(21-3) Ge₁₃Os₄Re₄ surface [C2/c, #15] | r2SCAN | electron work function 4.69 eV
SrPt3Ga6 [P21/m], (10-1) surface | r2SCAN | electron work function 3.43 eV
Mn3Ni2Zn [P4/mmm], (110) surface | r2SCAN | electron work function 4.52 eV
Zr2OsPtSb2 [P21/m], (100) surface | r2SCAN | electron work function 3.64 eV
(010) Cd₃O₂Se surface [Cmcm, #63] | r²SCAN+rVV10 | electron work function 4.98 eV
Ca3Sc4O8 [C2/m], (001) surface | r2SCAN | electron work function 3.10 eV
(110) Au₂Sn₂Sr surface [P4/nmm, #129] | r2SCAN | electron work function 3.69 eV
(11-20) Ga₂Y surface [P6/mmm, #191] | r2SCAN | electron work function 4.28 eV
(101) Ga₂GeSc surface [P4/mmm, #123] | r2SCAN | electron work function 4.16 eV
(411) BeSi₂Tc₅ surface [I4/mcm, #140] | r2SCAN | electron work function 4.59 eV
(105) Mo₂Tc surface [I4/mmm, #139] | r²SCAN+rVV10 | electron work function 4.39 eV
Sc4As3Te [P63/mmc], (0001) surface | r2SCAN | electron work function 4.50 eV
(001) K₂LiSi₂V surface [P-4m2, #115] | r2SCAN | electron work function 1.23 eV
(111) Mo₂SiTc surface [P4₂/mmc, #131] | r2SCAN | electron work function 4.25 eV
(10-1) N₆Ti₅Zr surface [C2/m, #12] | r2SCAN | electron work function 2.60 eV
(100) SiTe₈W₄ surface [F-43m, #216] | r²SCAN+rVV10 | electron work function 4.40 eV